Computed values

Task: estimate the r2SCAN ΔSCF on HSE06 geometries result for an added O atom (bonded to 1 H at 0.96 Å and 1 Si at 1.64 Å with an angle of 125°; 0.2 Å into the amorphous SiO2 from the interface) at a Si dangling bond (backed by three Si) with added OH (charge 0; 0.1 Å into the Si from the interface) in a stack of nitrided Si(001)/SiO$_2$ stack (remark: atoms' shifts narrowly missed their lab check; one small model of the interface).
Answer: O 1s XPS peak shift toward higher binding energy from the average position inside the amorphous SiO$_2$ before the defect is introduced -1.11 eV

Q: What does HSE06 ΔSCF give for an O atom (bonded to 1 H at 0.98 Å, 1 Ga at 1.96 Å, 1 Zn at 1.97 Å and 1 In at 2.26 Å; bonded to the added H; 4.9 Å into the amorphous InGaZnO4 from the interface) at an O vacancy with added 2 H (charge +4; 5.5 Å into the amorphous InGaZnO4 from the interface) in a stack of a-HfO$_2$ on a-InGaZnO$_4$ (remark: atoms' shifts narrowly missed their lab check; one small model of the interface; includes a wider rearrangement of the stack; atoms move off their sites; the passivant doesn't stay bonded at the defect)?
A: The O 1s XPS peak shift toward higher binding energy from the average position inside the amorphous InGaZnO$_4$ before the defect is introduced is 1.99 eV.